Compound; Space group; Case; Method; Remark; Result
Pd2Au2Bi; P4/mbm; -; r2SCAN+SOC; -; density of states within about 0.2 eV of the Fermi level 0.457 states/eV per atom
Ca2Al3; Fdd2; (100) surface, 10.1 Å film; TASK; -; density of states within about 0.2 eV of the Fermi level 0.555 states/eV per atom
Bi₂PtNi; P3̄m1; (112̄0) surface, 6.4 Å film; r²SCAN; doubtful; density of states within about 0.2 eV of the Fermi level 0.612 states/eV per atom
ZnCr₄V₅; P4/mmm; -; EV93; -; density of states within about 0.2 eV of the Fermi level 0.896 states/eV per atom
Pt2Ni3Sn4; P3m1; (11-20) surface, 6.2 Å film; r²SCAN; -; density of states within about 0.2 eV of the Fermi level 0.519 states/eV per atom
Al₅CoRh₄; P4/mmm; (110) surface, 8.3 Å film; HSE; -; "density of states within about 0.2 eV of the Fermi level 0.262 states/eV per atom; spin polarisation near the Fermi level 7.51 %; largest spin moment on one atom 1.617 μB"
Ca₄Se₃; R3̄m; (101̄1) surface, 10.6 Å film; SG4; doubtful: the cells may differ in a second way, such as a distortion that only some of them made, so their differences needn't come from the stated change; density of states within about 0.2 eV of the Fermi level 0.352 states/eV per atom
SnPtRuSc; I4̄m2; (100) surface, 6.4 Å film; GGA-PBEsol; -; density of states within about 0.2 eV of the Fermi level 0.743 states/eV per atom
YInBi2; -; (110) film, about 9 Å thick; HSE; doubtful; density of states within about 0.2 eV of the Fermi level 0.303 states/eV per atom
Al₅Ni₂RuTi₂; P4/mmm; (101) surface, 11.4 Å film; GGA-PBEsol; -; density of states within about 0.2 eV of the Fermi level 0.692 states/eV per atom
Al₃FeLa₃Si₂; P6̄2m; (101̄0) surface, 6.1 Å film; r2SCAN+rVV10; -; "density of states within about 0.2 eV of the Fermi level 0.511 states/eV per atom; spin polarisation near the Fermi level -30.87 %; largest spin moment on one atom 2.623 μB"
Rh₅NbZr₆; Immm; (001) surface, 6.9 Å film; HSE; -; density of states within about 0.2 eV of the Fermi level 0.638 states/eV per atom